Calculated properties

PtTe (R-3m), +2.25% shear strain between [11-20] and [1-100] by r2SCAN+D3(BJ) -> density of states within about 0.2 eV of the Fermi level 0.439 states/eV per atom, mean Fermi velocity 8.404 10⁵ m/s, energy relative to the unstrained cell 1.459 meV/atom, shear stress 0.898 GPa
NbCu7 (Fm-3m) by r2SCAN -> density of states within about 0.2 eV of the Fermi level 0.450 states/eV per atom, spin polarisation near the Fermi level 36.71 %, largest spin moment on one atom 1.036 μB
Mn2CoPt2Pd3 (Amm2), at 10 GPa by r2SCAN -> density of states within about 0.2 eV of the Fermi level 0.476 states/eV per atom, spin polarisation near the Fermi level -14.71 %, largest spin moment on one atom 3.885 μB
TaCoIrNi (Pmmm) by PBEsol+SOC -> density of states within about 0.2 eV of the Fermi level 0.637 states/eV per atom, largest spin moment on one atom 0.524 μB, largest orbital moment on one atom, in size 0.042 μB
TiCu2Ga5 (I4/mmm), ε_biax = +0.5% in the (001) plane by PBEsol -> density of states within about 0.2 eV of the Fermi level 0.300 states/eV per atom, energy relative to the unstrained cell 0.268 meV/atom, mean in-plane stress, positive in tension 0.609 GPa
tantalum (Ta) (Fd-3m) by r2SCAN -> density of states within about 0.2 eV of the Fermi level 1.050 states/eV per atom
ordered Cd0.8Hg0.2O (C2/m), ε_biax = +3.6% in the (001) plane by PBEsol (remark: doubtful: the average over energy may be far from the value at the Fermi level itself, and can even change the other way) -> density of states within about 0.2 eV of the Fermi level 0.208 states/eV per atom
Tl5AgO2Te (P4/mmm) by r2SCAN -> density of states within about 0.2 eV of the Fermi level 0.171 states/eV per atom
IrPtAg2Al4 (P4mm) by WC -> density of states within about 0.2 eV of the Fermi level 0.299 states/eV per atom
RhPt2Cu4Ni (I4/mmm) by PBEsol -> density of states within about 0.2 eV of the Fermi level 1.419 states/eV per atom
ordered Sr0.25Ca0.75Cu (P3m1), uniaxially strained by +2% along [1-100], zero transverse strain by HSEsol -> density of states within about 0.2 eV of the Fermi level 0.436 states/eV per atom
CaSc2FeS6 (R-3) by SCAN -> density of states within about 0.2 eV of the Fermi level 0.514 states/eV per atom, spin polarisation near the Fermi level -97.85 %, largest spin moment on one atom 1.685 μB